Simulation summary

Formula & Theory & Remark & Result \\
\hline
Zr3AlN(010) (Cmcm)/TiGe2(010) (Fddd) junction & r²SCAN+rVV10 & - & work of separation 3.54 J/m^2; shortest distance across the interface 2.59 Å; ΔΦ (Zr3AlN relative to TiGe2) -0.56 eV \\
MgH2(100) (P42/mnm)/CaF2(110) (Fm-3m) junction & r²SCAN+rVV10 & - & work of separation 0.58 J/m^2; shortest distance across the interface 1.98 Å; dipole-induced potential shift at the interface 2.45 eV \\
CuZn(110) on Mo2N(001) (anti-anatase structure) & r²SCAN+rVV10 & - & work of separation 2.77 J/m^2; Wad (capped at 2γ_metal) 2.77 J/m^2; Young contact angle θY 44 deg; equilibrium interface separation deq 2.27 Å \\
P-3m1 Co2AlSi2(01-11) on Pm-3m ScAl3(100) & r²SCAN+rVV10 & - & work of separation 2.65 J/m^2; shortest distance across the interface 2.34 Å; ΔΦ (Co2AlSi2 relative to ScAl3) 0.31 eV \\
LaNbO4(22-1) (C2/c)/SrMoO4(112) (I41/a) junction & r²SCAN+rVV10 & - & work of separation 1.86 J/m^2; shortest distance across the interface 2.51 Å; dipole-induced potential shift at the interface 0.19 eV \\
LuPd(100) (Pm-3m)/MgSiAs2(110) (I-42d) junction & r²SCAN+rVV10 & this method failed a lab check: work of separation & work of separation 2.40 J/m^2 \\
I4/mmm Ba2ZrS4(001) on R-3m Bi2Se3(0001) & r²SCAN+rVV10 & - & work of separation 0.36 J/m^2; shortest distance across the interface 3.40 Å; dipole-induced potential shift at the interface -0.48 eV \\
Cu(111)/MgF2(100) interface & r²SCAN+rVV10 & this method failed a lab check: a work of adhesion's change between two substrates & work of separation 0.37 J/m^2; Wad (capped at 2γ_metal) 0.37 J/m^2; Young contact angle θY 143 deg \\
I4/mmm TiAl3(001) on F-43m CdS(100) & r²SCAN+rVV10 & this method failed a lab check: work of separation & work of separation 2.25 J/m^2 \\
CaTe(100) (Fm-3m)/Ga2S3(010) (Cc) junction & r²SCAN+rVV10 & - & work of separation 0.36 J/m^2; shortest distance across the interface 2.60 Å \\
F-43m GaP(111)B on P-3m1 La2O3(0001) & r²SCAN+rVV10 & - & work of separation 1.01 J/m^2; shortest distance across the interface 1.82 Å; dipole-induced potential shift at the interface 0.84 eV \\
Sn(100) (I41/amd)/ScAlN2(100) (Pmc21) [wurtzite (11-20)] junction & r²SCAN+rVV10 & this method failed a lab check: work of separation & work of separation 1.14 J/m^2 \\